formula & system & functional & remark & binding energy (positive if bound) relative to a free H atom and a free OH radical (charge 0 before and after) [eV] & binding energy (positive if bound) relative to a free H atom and a free OH radical (Fermi level at the VBM of Si) [eV] & binding energy (positive if bound) relative to a free H atom and a free OH radical (Fermi level at mid-gap of Si) [eV] & binding energy (positive if bound) relative to a free H atom and a free OH radical (Fermi level at the CBM of Si) [eV] \\
\hline
an O vacancy with added H and OH near the interface of SiO2 on Si(001) (model 2) & 0.8 Å into the Si from interface 1 & HSE06 & one site in one model; a lower structure may be missing; not checked against measurements & 5.93 & 5.93 & 5.93 & 5.93 \\